Simulation summary

| formula | symmetry | system | functional | remark | result | measured |
|---|---|---|---|---|---|---|
| CuGaSe$_{2}$ | No. 156 | - | HSE | doubtful: it includes the strain energy of another functional's geometry | ΔE$_{f}$ -0.53 eV atom⁻¹ | CuGaSe2 (I-42d): formation enthalpy -316.6 kJ/mol |
| rutile SnO2 | P42/mnm | -1.2% biaxial strain in the (100) plane | rigid-ion Morse (force field) | - | E$_{strained}$ − E$_{unstrained}$ 3.562 meV atom⁻¹; average in-plane stress (tensile positive) -4.011 GPa | - |
| Ca3Al4Ga2 | P-62m | - | WC | doubtful | average DOS within approximately ±0.2 eV of the Fermi level 0.382 states/eV per atom | - |
| PtAgCu$_{2}$ | No. 99 | - | GGA-PBEsol | - | ρ$_{0λ}$ averaged over transport directions 9.057 10⁻¹⁶ Ω m²; (ρλ)_ab 8.319 10⁻¹⁶ Ω m²; c-axis resistivity–mean free path product 11.01 10⁻¹⁶ Ω m²; VRH Poisson's ratio 0.371; longitudinal sound speed in the polycrystalline material 4.296 km/s; shear sound speed (polycrystalline) 1.947 km/s | - |